{"formula": "KNbO3", "sg": "P4mm", "case": "+2.4% uniaxial strain along [100], other dimensions held", "xc": "DFT-PBEsol", "strain energy per atom [meV atom⁻¹]": 7.822, "uniaxial tensile stress (negative in compression) [GPa]": 8.289}
{"formula": "AsTe", "sg": "Fm3̄m", "case": "[111] axis strained uniaxially by +0.8%", "xc": "DFT-PBE", "length of lattice vector a [Å]": 5.925, "crystal density [g/cm^3]": 6.467, "average distance from each atom to its closest neighbor [Å]": 2.963, "d_min(As–first shell) [Å]": 2.963, "longest As–neighbour distance in the first coordination sphere [Å]": 2.963, "average strain perpendicular to the loading direction [%]": -0.344}